formula, system, method, result, experiment
Nowotny–Juza lithium zinc arsenide, -, GGA-PBE, longitudinal wave velocity of the polycrystalline aggregate 4.864 km/s; isotropic aggregate VS 2.960 km/s; Debye temperature derived from elastic moduli 373.1 K, -
(110) gallium antimonide-I surface, 17.3 Å thick film, r²SCAN, ionization energy 4.6 eV, "ionisation energy = 4.79 eV (single crystal, (110) face, 1x1 surface)"